Calculated properties

compound	space group	case	method	remark	result
amorphous In-Ga-Zn oxide (In:Ga:Zn = 1:1:2)	-	O atom (bonded to 1 In and 3 Zn; to 1 In and 2 Zn without the defect; 3.90 Å from the defect) at interstitial H (charge +1; as a hydroxyl; nearest metals Zn at 2.3 Å, Zn at 2.4 Å, Ga at 2.8 Å, Zn at 3.1 Å and Ga at 3.2 Å)	r2SCAN	such values missed their lab check; a learned potential made the glass	C_Q(¹⁷O) 3.21 MHz; electric field gradient asymmetry parameter 0.50
MoF6 adsorbed on Si-terminated Mo3Si(110) precovered with 3.0 N(CH3)2 per nm²	-	1.35 nm² cell	rev-vdW-DF2	the layer rearranges into a higher form than its reference, and a lower one may exist	closest F(ads)–Mo(surf) contact 2.14 Å; closest F(ads)–Si(surf) contact 1.81 Å; d_max(Mo-F) within the adsorbate 2.15 Å
SiH2(SiH3)-SiH3 + HO2⁻ reaction in water (Si–Si bond oxidation, silicon cluster model)	-	1 further explicit water, etchant at 1 mol/L, multistep oxidation	LC-ωPBE-D3(BJ)/SMD//B3LYP-D4	this method missed its lab check; with so few waters the separated reactants lie too high, so the etchant seems too reactive	Gibbs free energy of the reactant complex relative to the separated reactants at 25 °C 29.8 kJ/mol; free energy of the Si–O bond-forming transition state TS1 relative to the isolated reactants at 25 °C 33.2 kJ/mol; free energy ΔG_int at 25 °C of the reaction intermediate prior to bond scission relative to the free reactants 16.9 kJ/mol; free energy of the second transition state (formation of the Si-O bond with cleavage of the Si-Si and O-O bonds) with respect to the isolated reactants at 25 °C 60.7 kJ/mol; Gibbs energy ΔG of the post-reactive complex relative to the reactants at infinite separation (25 °C) -486.4 kJ/mol
m-HfO2	-	niobium–indium defect pair (Nb_{Hf}–In_{Hf}), M_tot = 1 μ_B at q = -1, M_tot = 2 μ_B at q = -2, metastable state at q = -1	HISS	the pair isn't bound at some charges; the host also self-traps holes; such values missed their lab check	PL FWHM (0 K, hole capture, initial charge -2) 0.58 eV
amorphous LaAlO3	-	reaction Al-O + H2 → Al-H + H-O of one molecule with one Al-O bond, at one 1.76 Å bond picked for a low transition state, with the attacked Al bonded to 4 O, and the leaving O to 1 Al and 3 La at angles of 84°, 123° and 131° to the bond, at the transition state	r²SCAN+rVV10	a learned potential made the glass; other bonds change too; the attacked bond doesn't fully break; a higher saddle may lie on the way	net atomic charge on the attacked Al (Bader) 2.48 e; Bader charge on the leaving O atom -1.44 e; Bader charge on the attacking H atom of the molecule -0.52 e; Bader charge of the transferred hydrogen 0.40 e
CH2CH2I adsorbed on Ir(111) precovered with 2.9 CH2CHCH2 per nm²	-	1.03 nm² cell	RPBE//rev-vdW-DF2	the same calculation in rev-vdW-DF2 missed its lab check on clean surfaces; the layer rearranges into a higher form than its reference, and a lower one may exist	ΔE_f (vs. CH4(g), HI(g), H2(g)) 3.19 eV; E_ads − E_ads(clean surface), positive if weaker 1.40 eV
hydroxylated wurtzite ZnO(0001) with a bridging OH density of 5.6 × 10¹⁴ cm⁻²	-	C atom (in C5H14NOSn; bonded to 3 H and C; one of 2 alike) of the adsorbed product of the step O-Sn(iPr)(NMe2)2* + H2O → O-Sn(iPr)(NMe2)(OH)* + HNMe2 (earlier: Sn(iPr)(NMe2)3 binds at O-H and loses NMe2 as HNMe2), coverage 0.92 × 10¹⁴ cm⁻²	HSE06 ΔSCF on r²SCAN+rVV10 geometries	its lab check passed, but had no case like this; the slab has an unscreened polarization field; the slab's own field lowers the top's lines by roughly 0.2 eV against the substrate's; the product may have lower forms	C 1s core-level binding energy (CLBE, from the surface's pre-adsorption vacuum level, aligned to one measured peak) 288.22 eV
In-Ga-O in the amorphous phase (In:Ga at. ratio 3:1)	-	O atom (bonded to 2 In and 1 Ga; 2.82 Å from the defect) at an O vacancy holding one H (charge +1; as H on metal; the missing O was bonded to 4 In; nearest metals In at 2.0 Å, In at 2.2 Å, In at 2.4 Å, In at 2.6 Å and In at 3.3 Å)	r2SCAN	not checked against measurements; a learned potential made the glass; without the cell's charged background, about 0.2 eV higher per unit of positive charge; with the core hole its sign may differ	initial-state O 1s core-level binding energy shift relative to the O average in the defect-free film 0.33 eV; change in the atom's initial-state O 1s binding energy on introducing the defect 0.31 eV
(CH3)3CNH2* → CH3C(CH2)(CH3)NH2* + H* on Rh(111) precovered with 7.9 CO/nm²	-	1.01 nm² of surface per periodic cell	r²SCAN+rVV10//rev-vdW-DF2	the same calculation in rev-vdW-DF2 missed its lab check on clean surfaces' barriers; the slab's lower magnetic state isn't used	energy barrier for the surface reaction from the adsorbed initial state 0.68 eV; ΔE_TS relative to the clean surface (gas-phase reference for both) -0.43 eV
C vacancy near the interface of SiO2 on the (1-100) face of 4H-SiC	-	site coordinated to 4 Si in the 4H-SiC layer, at a distance of 2.1 Å from interface 2	HSE06	one site in one model; this method missed its lab check; includes rebonding	ε_vert(-1 → -2) − E_VBM of 4H-SiC 3.59 eV; lattice relaxation energy following the vertical -1 → -2 transition 0.69 eV; ε_vert(-2 → -1) − E_VBM of 4H-SiC 2.32 eV; lattice relaxation energy following the vertical -2 → -1 transition 0.59 eV; 1D configuration coordinate offset ΔQ, charge states -1/-2 3.2 amu^½ Å
alpha-quartz SiO2	P3221, no. 154	sulfur–boron defect pair (S_{O}–B_{Si}), energetically preferred configuration in each charge state	r2SCAN	the supercell may bias an open shell's anisotropy; not checked against measurements	lowest principal elastic dipole moment at charge 0 (positive sign: defect expands the lattice) -2.6 eV; second-largest principal component of the elastic dipole tensor for charge state 0 (positive if the defect expands the lattice) -1.0 eV; elastic dipole tensor, max. principal value (q = 0, > 0 for expansion) 11.7 eV
TaKO3	Pm-3m, no. 221	cubic perovskite, uniaxial tensile stress along [110], all other stress components zero	r2SCAN	run without spin, though a magnetic state lies lower at the highest stress; past the first instability in r2SCAN	minimum K–O distance at maximum stress among atoms that are neighbors in the unstrained crystal 2.69 Å; longest K-O distance at maximum stress among pairs that are neighbours in the undeformed lattice 3.88 Å; minimum Ta–O distance at maximum stress among atoms that are neighbors in the unstrained crystal 1.94 Å; longest Ta-O distance at maximum stress among pairs that are neighbours in the undeformed lattice 2.36 Å